Simulation summary

Calculations on Ti3Ta3Al2C4 [P3m1] (-1% biaxial strain in the (10-10) plane) with PBEsol yield a calculated band gap of 0.0 eV.

Calculations on ScAl3O6 [R3, No. 146] with PBE+D2 yield a calculated band gap of 5.1 eV.